Computed values

* Ru(cymene)(tmm) adsorbed on Ru(0001) precovered with 7.5 NH per nm², 1.59 nm² cell, cymene: p-cymene, tmm: trimethylenemethane: rev-vdW-DF2 (remark: this method missed its lab check on clean surfaces; the layer has a lower arrangement that the search missed) adsorption energy ΔE_ads (exothermic negative) -0.97 eV
* wurtzite GaN (P63mc), Si on Ga's site next to interstitial H, net spin 1 μB at charge +1 and 0 μB at charge 0: DD-r²SCAN (remark: one charge is never the lowest (negative U); the pair isn't bound at some charges; from an extrapolated curve; such barriers missed their lab check, and real ones can be far lower) classical barrier to hole trapping by the defect in charge state 0, from configuration-coordinate curves 0.06 eV
* fluorinated anatase TiO2(101), with 10.3 F per nm², reaction Ti* + 4 F* + NH3(g) → Ti vacancy + TiF4(NH3)(g) at a top Ti atom (originally bonded to 4 O and 2 F), 1.16 nm² cell: ωB97M-V//r²SCAN+rVV10 (remark: not checked against measurements) overall ΔE per removed atom 2.72 eV
* gaseous CoCp(CO)(NCMe)⁻, doublet, in loosely held pieces, anion of: (acetonitrile)(carbonyl)(cyclopentadienyl)cobalt: ωB97X-D3(BJ) smallest Co–C separation 1.685 angstrom, R_Co–N 6.229 angstrom